First-principles data

BiInNb₃ [No. 51] | r²SCAN+rVV10 | energy of formation 0.06 eV/atom
Br₂Co₂O₅Sr₃ [No. 64] | the RPA on the spins' coupling (on r²SCAN+U's orbitals) | lead of parallel spins by the RPA -247 meV per magnetic atom
CoFe₂GaIn₃O₁₀ [No. 160] | r²SCAN+U | volume 11.8 Å³/atom
MnSnV₆ [No. 200] | r2SCAN | net moment 0.03 μB/atom
skutterudite CoAs3 [Im-3], (100) surface, no spin | r2SCAN (remark: may be polar) | surface energy 1.19 J/m2
Co₃Si [No. 225], (331) face | r2SCAN | work function 4.89 eV
Ba2Fe2O5 [Ama2] | r2SCAN | volume 14.9 Å³/atom
Be₃P₄Sb₂ [No. 2] | r²SCAN+rVV10 | energy of formation -0.23 eV/atom
Sc₂Te₅W [No. 194] | r²SCAN+rVV10 | net moment 0.00 μB/atom
Si₆Sn [No. 12] | r2SCAN | density 3.07 g/cm³ | energy above competing phases 42 meV/atom | cohesive energy 4.42 eV/atom | states at Fermi level 0.03 per eV per atom
Bi₂S₅ [No. 4] | r²SCAN+rVV10 | energy of formation -0.30 eV/atom
Ir₂O₇Ru [No. 20] | r²SCAN+rVV10 (remark: the magnetic order is undecided) | largest atomic moment 0.75 μB | magnetisation 0.04 T | size of the spin polarisation at Fermi level 14 % | lead of parallel spins over the best other order -55.9 meV per magnetic atom
S₅Te₂ [No. 5] | r²SCAN+rVV10 | density 3.58 g/cm³ | energy above competing phases 31 meV/atom | cohesive energy 2.88 eV/atom
BaBiMnFeO5 [P4/nmm] | r²SCAN+U | density 7.22 g/cm³ | energy above competing phases 41 meV/atom
LiScSi [No. 216] | r2SCAN | bulk modulus 57 GPa
Ag₂AsIn [No. 25], spin polarization neglected | r²SCAN+rVV10 | energy of formation -0.10 eV/atom